{"formula": "alpha-Si3N4", "case": "Au-on-Si substitution (Au_Si), at the 6c position, 4 × N at ⟨d⟩ = 1.74 Å", "xc": "HSE", "r_min(Au–N), charge state q = +3 [Å]": 2.11, "off-center distance of the Au dopant, charge state +3 [Å]": 1.57, "r_min(Au–N), charge state q = +1 [Å]": 1.87, "off-center distance of the Au dopant, charge state +1 [Å]": 0.36, "r_min(Au–N), charge state q = 0 [Å]": 1.97, "off-center distance of the Au dopant, charge state 0 [Å]": 0.35}
{"formula": "HfO2(-111) (monoclinic, hydroxylated, 2.3 terminal OH nm⁻² + 2.3 bridging OH nm⁻²)", "case": "Ta atom (bonded to 5 Cl, and to O of the surface) of intact adsorbed TaCl5, surface concentration Γ = 0.76 nm⁻²", "xc": "r2SCAN+rVV10", "remark": "a bond of the surface opens", "Ta-Cl bond length (min) [Å]": 2.32, "distance from Ta to its farthest bonded Cl neighbor [Å]": 2.53, "adsorbate–surface Ta–O bond length [Å]": 1.87, "vertical distance above the highest heavy atom of the adsorbate-free surface [Å]": 1.3}
{"formula": "inward hopping of C atoms at the RhAl(110) surface with Al/Rh termination", "case": "C at 1.3 at./nm², from its strongest binding site on the surface to its strongest within 2.15 Å below it", "xc": "RPBE on rescaled rev-vdW-DF2 geometries", "remark": "not checked against measurements; a lower route may have been missed", "overall activation barrier E_a (not ZPE-corrected) [eV]": 1.16}
{"formula": "alpha-quartz SiO2", "case": "pair made of a F interstitial defect and a C-on-O substitution (F_i–C_O), charge 0, spin 1/2, about C1 symmetry, nucleus: O with 2 Si at 1.61 Å, 2.77 Å from the atom with the most spin", "xc": "HSE", "¹⁷O A-tensor eigenvalue of smallest magnitude [MHz]": -3.83, "¹⁷O HFC principal value A_ii (second largest in magnitude) [MHz]": -3.97, "¹⁷O A-tensor eigenvalue of largest magnitude [MHz]": -12.1, "core-polarization contribution to the ¹⁷O isotropic hyperfine coupling constant [MHz]": 1.91}
{"formula": "InP (110) surface, bare before adsorption, with 4.1 × 10¹⁴ Cl atoms/cm² adsorbed", "case": "removal of one surface atom as InCl3(g), surface area of 1.47 nm² per cell", "xc": "HSE06//r2SCAN+rVV10", "remark": "not checked against measurements; a rebuilt layer, which a real surface needn't reach; an upper bound", "removal energy of the most easily removed site found, with surface species providing any ligands [eV]": 3.53}
{"formula": "hydroxylated (0001) surface of α-Al2O3 with a bridging OH density of 15.3 nm⁻²", "case": "surface O atom (bonded to H and 2 Al, and to Ti of the adsorbate; donating 2 H bonds to O; level with the adsorbate-free surface's top heavy atom; O-Al 1.86 to 2.02 Å, O-adsorbate Ti 2.20 Å) beside the adsorbed product of the step O-H* + TiCl4 → O-TiCl3* + HCl, surface concentration Γ = 0.73 nm⁻²", "xc": "PBEsol ΔSCF on r2SCAN+rVV10 geometries", "remark": "its lab check passed, but had no case like this; the product may have lower forms", "O 1s core-level binding energy (CLBE, from the surface's pre-adsorption vacuum level, aligned to one measured peak) [eV]": 535.80, "O 1s core-level shift with respect to the substrate line [eV]": 1.46}
{"formula": "amorphous In-Zn-O with In:Zn = 1:1", "case": "O atom (bonded to 2 In and 2 Zn; 2.75 Å from the defect) at interstitial H (charge -1; as H on metal; nearest metals In at 1.8 Å, Zn at 2.3 Å, Zn at 2.6 Å, Zn at 2.7 Å and In at 3.2 Å)", "xc": "r²SCAN", "remark": "not checked against measurements; a learned potential made the glass; usually not the lowest form at this charge; without the cell's charged background, about 0.2 eV higher per unit of positive charge; with the core hole its sign may differ", "initial-state chemical shift of the O 1s binding energy from its mean in the defect-free film [eV]": 0.51, "initial-state O 1s core-level binding energy shift relative to the same atom in the defect-free structure [eV]": -0.02}
{"formula": "4-layer stack of H-MoTe2 in AbA BcB CaC BcB stacking", "case": "registry given bottom first, anions in caps", "xc": "optB86b-vdW", "remark": "not checked against measurements", "valence-band maximum (VBM) vs. vacuum above the slab [eV]": -4.939, "CBM vs. vacuum (top surface) [eV]": -4.084}